Simulation summary

## Ga₄Al₄As₇Sb (Cm), neutral missing As atom (site 7 of 7), 32 atoms per supercell
r²SCAN results
average nearest-neighbor outward relaxation at the defect site: -0.202 Å
displacement d_max of the most displaced host atom: 0.878 Å

## Sc₅Au₄In (P4/mmm), neutral Sc-on-Au antisite defect (site 1 of 2), 40 atoms per supercell
r²SCAN results
average nearest-neighbor outward relaxation at the defect site: 0.125 Å
displacement d_max of the most displaced host atom: 0.445 Å

## Hf₄Ta₂Al₃C₃ (C2/c), neutral missing Al atom (8-fold site), 24 atoms per supercell
r²SCAN results
average nearest-neighbor outward relaxation at the defect site: -0.065 Å
displacement d_max of the most displaced host atom: 0.204 Å

## TiCu₃Al₂ (P6₃/mmc), neutral missing Al atom, 48 atoms per supercell
r²SCAN results
average nearest-neighbor outward relaxation at the defect site: -0.304 Å
displacement d_max of the most displaced host atom: 2.088 Å

## CuSn₂GaO₄ (C2/m), neutral missing O atom (next to 1 Cu, 2 Ga and 1 Sn), 32 atoms per supercell
r²SCAN results
average nearest-neighbor outward relaxation at the defect site: 0.016 Å
displacement d_max of the most displaced host atom: 0.623 Å

## ScPb2BiO6 (P21/c), neutral Bi vacancy, 40-atom cell
GGA-PBEsol results
average nearest-neighbor outward relaxation at the defect site: 0.169 Å
displacement d_max of the most displaced host atom: 1.183 Å

## ZnGa₈Al₂ (P4/mmm), neutral missing Ga atom (site 2 of 3), 33 atoms per supercell
r²SCAN results
average nearest-neighbor outward relaxation at the defect site: -0.096 Å
displacement d_max of the most displaced host atom: 0.162 Å

## MgPb₇Se₈ (P1̄), neutral missing Se atom (site 2 of 4), 32 atoms per supercell
r²SCAN results
average nearest-neighbor outward relaxation at the defect site: -0.120 Å
displacement d_max of the most displaced host atom: 0.356 Å

## Ti₂Nb₂C₃ (P1̄), neutral Ti-on-Nb antisite defect, 28 atoms per supercell
r²SCAN results
average nearest-neighbor outward relaxation at the defect site: -0.023 Å
displacement d_max of the most displaced host atom: 0.033 Å

## Y₃Ni₈Ag (Cm), neutral missing Y atom (next to 1 Ag, 12 Ni and 3 Y), 36 atoms per supercell
r²SCAN results
average nearest-neighbor outward relaxation at the defect site: -0.071 Å
displacement d_max of the most displaced host atom: 0.613 Å

## MnFe₅Pd₃Ni₃ (Cm), neutral Mn-on-Ni antisite defect (site 2 of 3), 36 atoms per supercell
GGA-PBEsol results
average nearest-neighbor outward relaxation at the defect site: 0.018 Å
displacement d_max of the most displaced host atom: 0.042 Å

## HfTi₃N₄ (I4/mmm), neutral missing Ti atom (site 2 of 2), 32 atoms per supercell
r²SCAN results
average nearest-neighbor outward relaxation at the defect site: 0.073 Å
displacement d_max of the most displaced host atom: 0.087 Å

## Zr₂NbPt₉ (P4/mmm), neutral missing Pt atom (site 3 of 4), 24 atoms per supercell
r²SCAN results
average nearest-neighbor outward relaxation at the defect site: -0.007 Å
displacement d_max of the most displaced host atom: 0.040 Å

## RuPt4NiGe4 (Amm2), neutral Ge vacancy (next to 2 Ni, 4 Pt and 2 Ru), 30-atom cell
r²SCAN results
average nearest-neighbor outward relaxation at the defect site: -0.015 Å
displacement d_max of the most displaced host atom: 0.145 Å

## TiMoSi2C4 (P3m1), neutral C-on-Si antisite (site 2 of 2), 32-atom cell
r²SCAN results
average nearest-neighbor outward relaxation at the defect site: -0.200 Å
displacement d_max of the most displaced host atom: 0.276 Å

## Y₂Sc₃InN₆ (Pmm2), neutral missing Sc atom (site 1 of 3), 24 atoms per supercell
r²SCAN results
average nearest-neighbor outward relaxation at the defect site: 0.141 Å
displacement d_max of the most displaced host atom: 0.144 Å

## Ca₂Ir₃AuGe₄ (P4̄m2), neutral missing Au atom, 40 atoms per supercell
r²SCAN results
average nearest-neighbor outward relaxation at the defect site: -0.274 Å
displacement d_max of the most displaced host atom: 0.281 Å

## Sc3GaAl2N6 (P-3m1), neutral Sc-on-Ga antisite, 48-atom cell
r²SCAN results
average nearest-neighbor outward relaxation at the defect site: 0.047 Å
displacement d_max of the most displaced host atom: 0.060 Å

## Zr2IrCo3 (R-3m), neutral Zr vacancy, 24-atom cell
GGA-PBEsol results
average nearest-neighbor outward relaxation at the defect site: -0.052 Å
displacement d_max of the most displaced host atom: 0.568 Å

## Mg₂YSnN (P4/mmm), neutral missing Y atom, 30 atoms per supercell
r²SCAN results
average nearest-neighbor outward relaxation at the defect site: 0.162 Å
displacement d_max of the most displaced host atom: 0.167 Å

## Tl₂Cu₂HfSe₄ (C2/m), neutral missing Tl atom, 27 atoms per supercell
r²SCAN results
average nearest-neighbor outward relaxation at the defect site: -0.034 Å
displacement d_max of the most displaced host atom: 0.238 Å

## In₄Ga₃AlSb₈ (Pm), neutral missing Sb atom (site 2 of 8), 32 atoms per supercell
r²SCAN results
average nearest-neighbor outward relaxation at the defect site: -0.126 Å
displacement d_max of the most displaced host atom: 0.692 Å

## Ca₂Au₃Sn₂ (C2/m), neutral Sn-on-Au antisite defect (11-fold site), 42 atoms per supercell
r²SCAN results
average nearest-neighbor outward relaxation at the defect site: 0.070 Å
displacement d_max of the most displaced host atom: 0.183 Å

## Y5ZrSb6 (C2/m), neutral Sb vacancy (site 2 of 2), 36-atom cell
r²SCAN results
average nearest-neighbor outward relaxation at the defect site: 0.042 Å
displacement d_max of the most displaced host atom: 0.164 Å

## HfTa₃V₈ (P3m1), neutral vanadium-on-Ta antisite defect (next to 1 Hf, 3 Ta and 12 V), 36 atoms per supercell
r²SCAN results
average nearest-neighbor outward relaxation at the defect site: -0.020 Å
displacement d_max of the most displaced host atom: 0.026 Å

## RbLaSiC₄N₈ (I4̄), neutral missing N atom (2-fold site), 30 atoms per supercell
r²SCAN results
average nearest-neighbor outward relaxation at the defect site: -0.316 Å
displacement d_max of the most displaced host atom: 0.686 Å

## Ti₃TaC₂ (P6₃/mmc), neutral Ta-on-Ti antisite defect (6-fold site), 48 atoms per supercell
r²SCAN results
average nearest-neighbor outward relaxation at the defect site: 0.015 Å
displacement d_max of the most displaced host atom: 0.024 Å

## Na₂SnBr₄ (Cmmm), neutral missing Br atom (5-fold site), 28 atoms per supercell
HSE06 results
average nearest-neighbor outward relaxation at the defect site: 0.062 Å
displacement d_max of the most displaced host atom: 0.416 Å

## Cd₅ZnSe₆ (P3m1), neutral missing Se atom (site 6 of 6), 36 atoms per supercell
r²SCAN results
average nearest-neighbor outward relaxation at the defect site: 0.053 Å
displacement d_max of the most displaced host atom: 0.894 Å

## HfZr₂Rh₂NiAl₃ (Cm), neutral Hf-on-Rh antisite defect, 27 atoms per supercell
r²SCAN results
average nearest-neighbor outward relaxation at the defect site: 0.077 Å
displacement d_max of the most displaced host atom: 0.222 Å

## ScAgZrS₄ (Imma), neutral missing S atom (next to 1 Ag, 1 Sc and 2 Zr), 28 atoms per supercell
r²SCAN results
average nearest-neighbor outward relaxation at the defect site: -0.427 Å
displacement d_max of the most displaced host atom: 1.841 Å

## GeGa₄Se₇ (Pc), neutral missing Se atom (site 6 of 7), 48 atoms per supercell
r²SCAN results
average nearest-neighbor outward relaxation at the defect site: -0.378 Å
displacement d_max of the most displaced host atom: 0.487 Å